Calculated properties

crystal	case	theory	remark	thermochemical threshold at 0 K [eV]
formation of the SnO⁺/Cl⁻ ion pair in electron collisions with free SnOCl molecules	-	ωB97M-V//ωB97X-D3(BJ)	not checked against measurements	7.87
dissociative attachment process e + FSO3H → H⁻ + OSFO2 in the gas phase	parent molecule: fluorosulfonic acid	PBE0-D3(BJ)//ωB97X-D3(BJ)	not checked against measurements	3.86